DFT results

DFT (r2SCAN) run on delafossite AgScO2 finished: volume = 13.9 A^3/atom
DFT (PBE) run on Ru2LaGe2 (I4/mmm) finished: volume = 19.1 A^3/atom
DFT (PBE) run on BiSbTe3 (Cc) finished: cell length a = 11.64 Å, b = 8.220 Å, c = 7.833 Å, ρ = 6.634 g/cm3, average nearest-neighbor distance ⟨d_NN⟩ = 2.939 Å, β (conventional cell) = 107.5 °
DFT (PBE) run on Cr5Te8 (P-3m1), at 0.5 GPa finished: cell length a = 7.859 Å, c = 6.103 Å, ρ = 6.515 g/cm3, average nearest-neighbor distance ⟨d_NN⟩ = 2.723 Å, shortest Cr–neighbor distance in the first coordination shell = 2.710 Å, longest Cr bond length in the first coordination shell = 3.052 Å